First-principles data

1. NbRuPtAl (I-4m2): DFT-PBEsol formation energy -0.63 eV/atom
2. CaMg3Rh4N4 (I4/mmm): r²SCAN+D3(BJ)-ATM formation energy -0.45 eV/atom
3. Sc2CuIn (P4/mmm): DFT-r2SCAN formation energy -0.43 eV/atom
4. CdBi2PbO6 (R3): DFT-r2SCAN formation energy -1.18 eV/atom